Simulation summary

When AlSc3O6 in R3 is calculated with GGA-PBEsol, the theoretical minimum vertical band gap is 4.458 eV. When AuPdCoFe in Pmmm (+4.5% shear strain between [001] and [100]) is calculated with GGA-PBEsol, the density of states within about 0.2 eV of the Fermi energy is 0.856 states/eV per atom, the mean magnitude of the group velocity on the Fermi surface is 3.126 10⁵ m/s, the spin polarisation in the vicinity of the Fermi level is -68.99 %, the highest spin moment of any atom is 3.003 Bohr magnetons, the ΔE vs. the undeformed cell is 10.92 meV/atom and the shear stress σ_s is 5.864 GPa. We ran GGA-PBEsol on IrMn3N in Pm-3m (+0.5% biaxial strain in the (001) plane) (remark: doubtful) and found that its density of states within about 0.2 eV of the Fermi energy is 1.275 states/eV per atom, its ΔE vs. the undeformed cell is 1.041 meV/atom and its mean biaxial stress (tension positive) is 3.502 GPa. When a sheet of ZrPtS4 is calculated with r²SCAN, the ionization potential (IP) is 6.36 eV. When nickel dioxide in Fd-3m is calculated with vdW-DF2, the theoretical minimum vertical band gap is 1.092 eV. We ran LDA on titanium monosilicide in Cmmm (-1.5% biaxial strain in the (001) plane) and found that its cell volume per atom is 13.5 A^3/atom. We ran SevenNet-0 (machine-learned potential) on SrCaNF in R3m and found that its elastic stiffness constant C44 is 18.96 GPa, its Hill-averaged Poisson ratio is 0.312, its v_L (polycrystal) is 4.979 km s⁻¹, its polycrystalline transverse sound velocity is 2.603 km s⁻¹ and its θ_D from elastic constants is 332.6 K. When YScIn2N4 in Fmmm (-1.5% uniaxial strain along [010]) is calculated with GGA-PBE, the cell volume per atom is 13.1 A^3/atom.